crystal & space group & theory & mean atomic volume [Å3/atom] \\
\hline
K3Co5O10 & C2221 & r2SCAN+U+rVV10 & 11.8 \\